DFT results

At the r2SCAN+rVV10 level, hexagonal Pd2LaSrSb2 (P63/mmc) shows an atomic volume of 26.1 Å³ per atom.

According to DFT-r2SCAN, LaRhAs (I41md) has a bulk elastic modulus of 113 GPa.

According to r2SCAN+U, SrCrF4 (I4/mcm) has a size of the Cr NMR quadrupolar coupling CQ of 3.27 MHz, a highest Cr NQR frequency of 1.76 MHz, a F-site Vzz of 5.14 ×10²¹ V/m² and an EFG asymmetry parameter η at the F site of 0.37.

At the DFT-r2SCAN level, orthorhombic AuK2CsO2 (Pnma) shows a hull distance of 0.0 meV per atom, a cohesive energy of the solid of 3.08 eV per atom, a theoretical density of 5.12 g/cm³ and a formation energy with SOC of -1.166 eV per atom.

At the DFT-r2SCAN level, rhombohedral ordered PdIn0.75Ga0.25 (R3) shows a mean net atomic charge of Pd from Bader analysis of -0.56 e, a mean net atomic charge of In from Bader analysis of 0.60 e and a mean net atomic charge of Ga from Bader analysis of 0.45 e.

At the r2SCAN+rVV10 level, triclinic C16H11ClN2OS2 (P-1) shows a size of the Cl NMR quadrupolar coupling CQ of 68.1 MHz and a highest Cl NQR frequency of 34.2 MHz.

At the DFT-r2SCAN level, orthorhombic VTaHf2Ge2 (Immm) shows a C44 of 96.0 GPa, a C55 of 93.8 GPa and a C66 of 164 GPa.

According to r2SCAN+U, U2CmO6 (Cc) has an electron effective mass m* of 17.00 m_0.